| formula | symmetry | system | method | remark | result | experiment |
|---|---|---|---|---|---|---|
| NiAs-type NbS | P63/mmc | Te substituting for S, 1 in 18 | r2SCAN meta-GGA | - | substitution energy 2.42 eV | - |
| CsClF2 | C2/m, No. 12 | (010) surface, 12.1 Å thick layer | HISS+SOC | - | calculated band gap 6.24 eV | - |
| ScTaO4 | P21, No. 4 | nitrogen replacing oxygen (N_O) (site 4 of 4), 6.25% N doping | r2SCAN meta-GGA | doubtful: the result may have an error that comes from the set-up or the analysis | mean distance from the doped site to its 4 nearest neighbours 2.205 Å | - |
| Ni7Cu5 | Pmm2 | - | MACE-MPA-0 (machine-learned potential) | - | shear modulus (Hill average) 72.21 GPa; Young's modulus (Hill average) 189.5 GPa; Poisson's ratio (Hill average) 0.312; longitudinal speed of sound in a polycrystal 5.449 km/s; transverse speed of sound in a polycrystal 2.849 km/s; elastic Debye temperature 422.4 K | - |
| ScInTe3 | Cc, No. 9 | yttrium replacing scandium (Y_Sc), 1 in every 6 substituted | r²SCAN+rVV10 | - | substitution energy -0.53 eV | - |
| Mg3Ru2Ga3 | P-62m, No. 189 | platinum replacing ruthenium (Pt_Ru), 1 in every 6 substituted | SevenNet-0 (machine-learned potential) | - | substitution energy -1.01 eV | - |
| Ca2AuNi3Ge4 | P-4m2 | neutral Au-on-Ni antisite (5-fold site), 30-atom cell | DFT (PBEsol) | - | density of states within about 0.4 eV of the Fermi level 0.492 states/eV per atom | - |
| ZrMnPt2 | P4/mmm, No. 123 | neutral platinum monovacancy (V_Pt), 32 atoms/cell | r2SCAN meta-GGA | - | mean outward shift of the defect site's first shell of neighbours -0.014 Å; largest shift of a host atom 0.123 Å | - |
| CoGaGe | P4/nmm, No. 129 | (100) surface, 5.9 Å thick layer | DFT (PBEsol) | doubtful | magnetic moment 0.05 μB/atom | - |
| chalcopyrite CdGeP2 | I-42d, No. 122 | tantalum replacing germanium (Ta_Ge), 1 in every 8 substituted | DFT (PBEsol) | - | substitution energy 0.66 eV | - |
| Cr2Mn3Al | P4/mmm | Mo substituting for Cr, 1 in 8 | DFT-LDA | - | density of states within about 0.4 eV of the Fermi level 0.926 states/eV per atom | - |
| ZrTa2 | P63/mmc | (10-10) surface, 4.8 Å film | MVS | - | density of states within about 0.2 eV of the Fermi level 1.137 states/eV per atom | - |
| Pd9Sn2Pb | P-3m1, No. 164 | - | DFT (PBEsol) | - | volume 16.0 Å³/atom | - |
| Zn2SiO4 | I-42d, No. 122 | - | r²SCAN+rVV10 | - | calculated widest gap near the Fermi level 3.405 eV; calculated gap between filled and empty levels 3.405 eV | Zn2SiO4 (willemite, R-3): band gap = 5.4 eV |
| Cu2PS4 | I-42m, No. 121 | arsenic replacing phosphorus (As_P), 1 in every 8 substituted | r²SCAN+D3(BJ)+SOC | - | density of states within about 0.4 eV of the Fermi level 0.699 states/eV per atom | - |
| LiZrRhSn | F-43m | neutral Rh vacancy, 32-atom cell | HSE06 hybrid DFT | - | calculated widest gap near the Fermi level 0.900 eV; calculated gap between filled and empty levels 0.000 eV; net spin moment of the cell 1 μB; largest spin moment on one atom 0.068 μB | - |